compound; symmetry; method; bulk modulus B0 [GPa]
Rb3Ba7Ni5Ir5O30; No. 160; r2SCAN; 115